Computed values

amorphous Ga2O3, reaction Ga-O + NH3 → Ga-NH2 + H-O of one molecule with one Ga-O bond, at one 1.79 Å bond picked for a low transition state and for a low product, with the attacked Ga bonded to 4 O, and the leaving O to 2 Ga at an angle of 103° to the bond by transition-state theory on r²SCAN+rVV10 (remark: not checked against measurements; a learned potential made the glass; other bonds change too; rough, as the saddle's unstable mode wasn't resolved; the attacked bond doesn't fully break; no tunnelling or back reaction) -> log10 of the pre-exponential factor in s⁻¹ at 25 °C, including the zero-point contribution 13.9, log10 of the pre-exponential factor in s⁻¹ at 400 °C, including the zero-point contribution 13.5, log10 of the pre-exponential factor in s⁻¹ at 900 °C, including the zero-point contribution 13.4
a-As2Se3, reaction As-Se + HCl → As-Cl + H-Se of one molecule with one As-Se bond, for one representative 2.42 Å As–Se bond, attacked As coordinated by 3 Se, leaving Se by 2 As, As–Se–As angle 100° by transition-state theory on r²SCAN+rVV10 (remark: not checked against measurements; a learned potential made the glass; a higher saddle may lie on the way; no tunnelling or back reaction) -> log10 of the pre-exponential factor in s⁻¹ at 900 °C, including the zero-point contribution 12.8
a-HfSiO4, reaction Si-O + H2S → Si-SH + H-O of one molecule with one Si-O bond, d(Si–O) = 1.61 Å, site selected for a low-lying TS and product, Si attacked (4 O neighbours), O leaving (1 Si + 1 Hf, at 137° to the bond) by transition-state theory on r²SCAN+rVV10 (remark: not checked against measurements; a learned potential made the glass; other bonds change too; the highest of 2 saddles; includes the molecule's move from another atom, where it may react more easily; the attacked bond doesn't fully break; a higher saddle may lie on the way; no tunnelling or back reaction) -> log10 of the pre-exponential factor in s⁻¹ at 25 °C, including the zero-point contribution 13.6, log10 of the pre-exponential factor in s⁻¹ at 400 °C, including the zero-point contribution 12.9, log10 of the pre-exponential factor in s⁻¹ at 900 °C, including the zero-point contribution 12.7
porous organosilicate glass (SiCOH) with a CH3:Si ratio of 2:3 (Si27C18O45H54 model), reaction Si-O + H2S → Si-SH + H-O of one molecule with one Si-O bond, representative scissile bond of 1.63 Å, attacked Si center bearing 3 O and 1 C, departing O 2-fold coordinated by Si with a bond angle of 143° by transition-state theory on r²SCAN+rVV10 (remark: not checked against measurements; the glass is a bond-switching model; rough, as the saddle's unstable mode wasn't resolved; no tunnelling or back reaction) -> log10 of the pre-exponential factor in s⁻¹ at 900 °C, including the zero-point contribution 10.3
glassy SiO_x at x = 1.5 (Si44O66 structural model), reaction Si-O + H2 → Si-H + H-O of one molecule with one Si-O bond, cleavage of one 1.66 Å bond selected for a low-lying TS, attacked Si coordinated to 3 O and 1 Si, departing O to 2 Si, bond angle 121° at that O by transition-state theory on r²SCAN+rVV10 (remark: not checked against measurements; the glass is a bond-switching model; no tunnelling or back reaction) -> log10 of the pre-exponential factor in s⁻¹ at 25 °C, including the zero-point contribution 11.7, intrinsic rate constant at 400 °C with the molecule in place at the bond (log10 of the value in s⁻¹) -4.0, log₁₀ of the pseudo-first-order rate constant per bond in s⁻¹, in equilibrium with gas at 1 bar and 400 °C -8.2, log10 of the pre-exponential factor in s⁻¹ at 400 °C, including the zero-point contribution 11.3, intrinsic rate constant at 900 °C with the molecule in place at the bond (log10 of the value in s⁻¹) 2.3, log₁₀ of the pseudo-first-order rate constant per bond in s⁻¹, in equilibrium with gas at 1 bar and 900 °C -1.8
a-ZnSnO3, reaction Zn-O + H2O → Zn-OH + H-O of one molecule with one Zn-O bond, attack on Zn with 4 O ligands, at one bond of length 2 Å selected for a low TS, leaving O attached to 2 Zn and 1 Sn at 97° and 125° relative to the bond by transition-state theory on r²SCAN+rVV10 (remark: not checked against measurements; a learned potential made the glass; other bonds change too; includes the molecule's move from another atom, where it may react more easily; no tunnelling or back reaction) -> log10 of the pre-exponential factor in s⁻¹ at 25 °C, including the zero-point contribution 13.7, log10 of the pre-exponential factor in s⁻¹ at 400 °C, including the zero-point contribution 13.2, log10 of the pre-exponential factor in s⁻¹ at 900 °C, including the zero-point contribution 13.0
amorphous SiC:H dielectric whose H atomic fraction is 42% (represented by Si40C44H60), reaction Si-C + CH3OH → Si-OCH3 + H-C of one molecule with one Si-C bond, attack at Si in 4-fold C coordination, breaking a typical 1.89 Å bond to C, which has 2 H and 2 Si nearest neighbors and bond angles of 105°, 107° and 115° with that bond by transition-state theory on r²SCAN+rVV10 (remark: not checked against measurements; the glass is a bond-switching model; the highest of 2 saddles; rough, as the saddle's unstable mode wasn't resolved; a higher saddle may lie on the way; no tunnelling or back reaction) -> log10 of the pre-exponential factor in s⁻¹ at 25 °C, including the zero-point contribution 12.4, intrinsic rate constant at 400 °C with the molecule in place at the bond (log10 of the value in s⁻¹) -11.8, log₁₀ of the pseudo-first-order rate constant per bond in s⁻¹, in equilibrium with gas at 1 bar and 400 °C -21.7, log10 of the pre-exponential factor in s⁻¹ at 400 °C, including the zero-point contribution 12.1, intrinsic rate constant at 900 °C with the molecule in place at the bond (log10 of the value in s⁻¹) -1.7, log₁₀ of the pseudo-first-order rate constant per bond in s⁻¹, in equilibrium with gas at 1 bar and 900 °C -10.8
a-GeSe2, reaction Ge-Se + H2O → Ge-OH + H-Se of one molecule with one Ge-Se bond, for one representative 2.39 Å Ge–Se bond, attacked Ge coordinated by 4 Se, leaving Se by 2 Ge, Ge–Se–Ge angle 78° by transition-state theory on r²SCAN+rVV10 (remark: not checked against measurements; a learned potential made the glass; the highest of 2 saddles; no tunnelling or back reaction) -> log10 of the pre-exponential factor in s⁻¹ at 900 °C, including the zero-point contribution 9.9
amorphous TiSi2O6, reaction Si-O + H2O → Si-OH + H-O of one molecule with one Si-O bond, at one 1.61 Å bond picked for a low transition state, with the attacked Si bonded to 4 O, and the leaving O to 1 Si and 2 Ti at angles of 111° and 138° to the bond by transition-state theory on r²SCAN+rVV10 (remark: not checked against measurements; a learned potential made the glass; other bonds change too; includes the molecule's move from another atom, where it may react more easily; the attacked bond doesn't fully break; no tunnelling or back reaction) -> log10 of the pre-exponential factor in s⁻¹ at 25 °C, including the zero-point contribution 13.4, log10 of the pre-exponential factor in s⁻¹ at 400 °C, including the zero-point contribution 13.2, log10 of the pre-exponential factor in s⁻¹ at 900 °C, including the zero-point contribution 13.2
Si-rich hydrogenated amorphous silicon nitride (a-SiN:H, 13 at.% H, Si52N56H16 supercell), reaction Si-H + HBr → Si-Br + H2 of one molecule with one Si-H bond, at one 1.48 Å Si–H bond selected for a low transition-state energy, attacked Si coordinated by 1 H and 3 N, leaving H by 1 Si by transition-state theory on r²SCAN+rVV10 (remark: not checked against measurements; the glass is a bond-switching model; no tunnelling or back reaction) -> log10 of the pre-exponential factor in s⁻¹ at 25 °C, including the zero-point contribution 12.7, intrinsic rate constant at 400 °C with the molecule in place at the bond (log10 of the value in s⁻¹) 5.0, log₁₀ of the pseudo-first-order rate constant per bond in s⁻¹, in equilibrium with gas at 1 bar and 400 °C 0.6, log10 of the pre-exponential factor in s⁻¹ at 400 °C, including the zero-point contribution 12.8, intrinsic rate constant at 900 °C with the molecule in place at the bond (log10 of the value in s⁻¹) 8.4, log₁₀ of the pseudo-first-order rate constant per bond in s⁻¹, in equilibrium with gas at 1 bar and 900 °C 2.9
BPSG oxide with atomic ratios B/Si = 3/14 and P/Si = 2/14 (simulation cell Si28B6P4O75), reaction P-O + CH3OH → P-OCH3 + H-O of one molecule with one P-O bond, single representative site, bond length 1.57 Å, bond angle 163° at the leaving O, nearest neighbors 4 O for the attacked P and 1 P and 1 Si for the leaving O by transition-state theory on r²SCAN+rVV10 (remark: not checked against measurements; the glass is a bond-switching model; other bonds change too; the highest of 2 saddles; the H passes by way of another atom; rough, as the saddle's unstable mode wasn't resolved; a higher saddle may lie on the way; no tunnelling or back reaction) -> log10 of the pre-exponential factor in s⁻¹ at 25 °C, including the zero-point contribution 11.4, log10 of the pre-exponential factor in s⁻¹ at 400 °C, including the zero-point contribution 11.2, log10 of the pre-exponential factor in s⁻¹ at 900 °C, including the zero-point contribution 11.1
a-C:H with 36 at.% H (modeled as C96H54), reaction C=C + NH3 → C(NH2)-CH of one molecule with one C=C bond, for one 1.32 Å C=C bond taken as typical, the attacked C having 3 C neighbours and the other double-bonded C having 3 C neighbours at 116°, 126° to the bond axis by transition-state theory on r²SCAN+rVV10 (remark: not checked against measurements; the glass is a bond-switching model; no tunnelling or back reaction) -> log10 of the pre-exponential factor in s⁻¹ at 900 °C, including the zero-point contribution 11.4
carbon-doped oxide (SiCOH) with one CH3 per Si (amorphous Si22C22O33H66 model), reaction Si-CH3 + CH3OH → Si-OCH3 + CH4 of one molecule with one Si-CH3 bond, at one 1.84 Å Si–C linkage selected for a low-energy saddle point, target Si bonded to 3 O and 1 C, leaving C to 3 H and 1 Si, with Si–C–X angles of 111°, 111° and 112° by transition-state theory on r²SCAN+rVV10 (remark: not checked against measurements; the glass is a bond-switching model; no tunnelling or back reaction) -> log10 of the pre-exponential factor in s⁻¹ at 25 °C, including the zero-point contribution 13.9, intrinsic rate constant at 400 °C with the molecule in place at the bond (log10 of the value in s⁻¹) -2.7, log₁₀ of the pseudo-first-order rate constant per bond in s⁻¹, in equilibrium with gas at 1 bar and 400 °C -6.3, log10 of the pre-exponential factor in s⁻¹ at 400 °C, including the zero-point contribution 12.6, intrinsic rate constant at 900 °C with the molecule in place at the bond (log10 of the value in s⁻¹) 3.5, log₁₀ of the pseudo-first-order rate constant per bond in s⁻¹, in equilibrium with gas at 1 bar and 900 °C -1.5
a-Hf2Si2O5N2, reaction Si-O + H2 → Si-H + H-O of one molecule with one Si-O bond, at one 1.63 Å bond picked for a low product, with the attacked Si bonded to 1 O and 3 N, and the leaving O to 1 Si and 2 Hf at angles of 123° and 126° to the bond by transition-state theory on r²SCAN+rVV10 (remark: not checked against measurements; a learned potential made the glass; the highest of 2 saddles; a higher saddle may lie on the way; no tunnelling or back reaction) -> log10 of the pre-exponential factor in s⁻¹ at 25 °C, including the zero-point contribution 9.7, log10 of the pre-exponential factor in s⁻¹ at 400 °C, including the zero-point contribution 10.9, log10 of the pre-exponential factor in s⁻¹ at 900 °C, including the zero-point contribution 11.2
amorphous GeSe, reaction Ge-Ge + H2S → Ge-SH + H-Ge of one molecule with one Ge-Ge bond, at one 2.59 Å bond picked for a low transition state, with the attacked Ge bonded to 3 Se and 1 Ge, and the leaving Ge to 2 Se and 2 Ge at angles of 95°, 100° and 168° to the bond by transition-state theory on r²SCAN+rVV10 (remark: not checked against measurements; a learned potential made the glass; other bonds change too; a higher saddle may lie on the way; no tunnelling or back reaction) -> log10 of the pre-exponential factor in s⁻¹ at 900 °C, including the zero-point contribution 12.7
amorphous SiCN:H dielectric whose H atomic fraction is 21% (represented by Si46N32C26H28), reaction Si-H + HBr → Si-Br + H2 of one molecule with one Si-H bond, one bond (1.5 Å) selected as representative, nearest neighbors of the attacked Si: H 1.50 Å, C 1.82 Å, C 1.84 Å, C 1.88 Å, leaving H bonded to 1 Si by transition-state theory on r²SCAN+rVV10 (remark: not checked against measurements; the glass is a bond-switching model; other bonds change too; no tunnelling or back reaction) -> log10 of the pre-exponential factor in s⁻¹ at 25 °C, including the zero-point contribution 13.8, log10 of the pre-exponential factor in s⁻¹ at 400 °C, including the zero-point contribution 13.5, log10 of the pre-exponential factor in s⁻¹ at 900 °C, including the zero-point contribution 13.4
amorphous LaAlO3, reaction Al-O + H2 → Al-H + H-O of one molecule with one Al-O bond, at one 1.76 Å bond picked as typical, with the attacked Al bonded to 4 O, and the leaving O to 2 Al and 1 La at angles of 113° and 125° to the bond by transition-state theory on r²SCAN+rVV10 (remark: not checked against measurements; a learned potential made the glass; other bonds change too; includes the molecule's move from another atom, where it may react more easily; the attacked bond doesn't fully break; no tunnelling or back reaction) -> log10 of the pre-exponential factor in s⁻¹ at 25 °C, including the zero-point contribution 14.1, log10 of the pre-exponential factor in s⁻¹ at 400 °C, including the zero-point contribution 13.4, log10 of the pre-exponential factor in s⁻¹ at 900 °C, including the zero-point contribution 13.2
glassy SiO_x at x = 1.75 (Si40O70 structural model), reaction Si-O + HCl → Si-Cl + H-O of one molecule with one Si-O bond, cleavage of one 1.65 Å bond selected for a low-lying TS, attacked Si coordinated to 3 O and 1 Si, departing O to 2 Si, bond angle 135° at that O by transition-state theory on r²SCAN+rVV10 (remark: not checked against measurements; the glass is a bond-switching model; rough, as the saddle's unstable mode wasn't resolved; no tunnelling or back reaction) -> log10 of the pre-exponential factor in s⁻¹ at 25 °C, including the zero-point contribution 11.1, intrinsic rate constant at 400 °C with the molecule in place at the bond (log10 of the value in s⁻¹) 7.3, log₁₀ of the pseudo-first-order rate constant per bond in s⁻¹, in equilibrium with gas at 1 bar and 400 °C 2.4, log10 of the pre-exponential factor in s⁻¹ at 400 °C, including the zero-point contribution 11.7, intrinsic rate constant at 900 °C with the molecule in place at the bond (log10 of the value in s⁻¹) 9.4, log₁₀ of the pseudo-first-order rate constant per bond in s⁻¹, in equilibrium with gas at 1 bar and 900 °C 3.7
a-Si4O5N2, reaction Si-O + H2 → Si-H + H-O of one molecule with one Si-O bond, attacked Si centre linked to 2 O and 2 N, at one 1.65 Å bond selected for a low-lying TS and product, leaving O shared by 2 Si at an angle of 91° by transition-state theory on r²SCAN+rVV10 (remark: not checked against measurements; a learned potential made the glass; other bonds change too; no tunnelling or back reaction) -> log10 of the pre-exponential factor in s⁻¹ at 900 °C, including the zero-point contribution 12.2